{"formula": "Os2La2BaON6", "sg": "No. 139", "xc": "the learned potential PET-MAD, at its own relaxed structure and not DFT's", "relaxed volume (MLIP only) [Å³/atom]": 13.49, "ML-potential formation energy at its own relaxed geometry [eV per atom]": -0.893, "ΔE_hull from MLFF-only structural relaxation [meV per atom]": 148}
{"formula": "Be2BO3Br", "sg": "P3", "xc": "a learned potential, which relaxed it where DFT didn't", "relaxed volume (MLIP only) [Å³/atom]": 13.89, "ML-potential formation energy at its own relaxed geometry [eV per atom]": -2.590, "ΔE_hull from MLFF-only structural relaxation [meV per atom]": 34}